Within r²SCAN-D4//ωB97X-D3(BJ), the gas-phase dissociative ionization e⁻ + AlH(NMe3) → AlH⁺ + NMe3 + 2 e⁻ (remark: not checked against measurements) is found to have a thermochemical onset at 0 K of 8.80 eV. the gas-phase dissociative electron attachment e⁻ + BMe(NH2)2 → B(NH2)2 + CH3⁻ was studied in B2GP-PLYP-D3(BJ)//ωB97X-D3(BJ) (remark: not checked against measurements), where its thermochemical onset at 0 K equals 4.43 eV.